Formula; Space group; System; Functional; Remark; Result
rhombohedral Hf2ZrN2; R3m, No. 160; -; DFT (PBEsol); -; density of states within about 0.2 eV of the Fermi level 0.439 states/eV per atom
orthorhombic Hf3GeN; Cmcm, No. 63; +0.8% biaxial strain in the (100) plane; DFT (PBEsol); -; "density of states within about 0.2 eV of the Fermi level 0.380 states/eV per atom; energy relative to the unstrained cell 1.506 meV/atom; mean in-plane stress, positive in tension 2.158 GPa"
cubic TiFeNiZn; F-43m, No. 216; on the lattice of TiFeNiAl; PBEsol+SOC; -; "density of states within about 0.2 eV of the Fermi level 0.317 states/eV per atom; largest spin moment on one atom 0.000 μB"
orthorhombic Nb2TaVGe2; Immm, No. 71; -; DFT (PBEsol); -; "density of states within about 0.2 eV of the Fermi level 0.634 states/eV per atom; shear modulus (Hill average) 72.58 GPa; Young's modulus (Hill average) 193.6 GPa; Poisson's ratio (Hill average) 0.333; longitudinal speed of sound in a polycrystal 5.442 km/s; transverse speed of sound in a polycrystal 2.721 km/s"
tetragonal NbFeGa5; P4/mmm, No. 123; -; DFT (PBEsol); -; density of states within about 0.2 eV of the Fermi level 0.506 states/eV per atom
hexagonal Y3Co2In3; P-62m, No. 189; -; DFT (PBEsol); -; density of states within about 0.2 eV of the Fermi level 0.868 states/eV per atom
tetragonal PtRu8; I4/mmm, No. 139; on the lattice of PtNi8; HSE06 hybrid DFT; -; density of states within about 0.2 eV of the Fermi level 0.638 states/eV per atom
cubic ordered V3Sn0.5Si0.5; Pm-3, No. 200; -; MS-PBEl; doubtful: the cells may be in different spin or electronic states, so their differences needn't come from the stated change; density of states within about 0.2 eV of the Fermi level 1.501 states/eV per atom